DFT results

* monoclinic hafnium dioxide (space group P2_1/c), N_i-Ta_Hf complex, charge -3, spin 1/2, about C1 symmetry, nucleus: Hf with 7 O at 2.04 to 2.24 Å, 3.48 Å from the atom with the most spin: DD-PBE0 on HSE06 geometries (remark: hardly checked against measurements for such a metal; the isotropic part lacks core polarization) ¹⁷⁷Hf Fermi contact hyperfine interaction 10.2 MHz, ¹⁷⁷Hf anisotropic hyperfine parameter b (A∥ = a + 2b) -0.29 MHz